Within DFT-r2SCAN, strontium phosphide (Sr$_{3}$P$_{4}$) (space group No. 43) is found to have a calculated direct gap E$_{g}$,dir of 1.257 eV.
Within DFT-HSE06, a sheet of MgCdI4 is found to have a valence band maximum below the vacuum level of 6.95 eV.